Calculated properties

| Compound | Space group | Functional | Electronic part of the relative permittivity (ε_el) | Lattice contribution to the permittivity ε_latt | Refractive index | Δn | sub-bandgap reflectance | Electronic polarizability α_e [Å³ per formula unit] |
|---|---|---|---|---|---|---|---|---|
| Y2O2(CN2) | P-3m1 | r2SCAN | 3.80 | 7.16 | 1.95 | 0.281 | 0.103 | 11.2 |